Computed values

Within GGA-PBEsol, cubic Ti4CN3 in No. 221 is found to have a near-Fermi-level density of states (DOS, window half-width ≈ 0.4 eV) of 0.352 states/eV per atom, a VRH shear modulus G of 219.2 GPa, a VRH-averaged elastic modulus E of 526.2 GPa, a highest zone-center phonon frequency of the computed cell of 625.3 cm⁻¹, an alloy formation enthalpy from the Fm-3m parent compounds TiC and TiN of -27.82 meV atom⁻¹ and a ν (Hill average) of 0.200.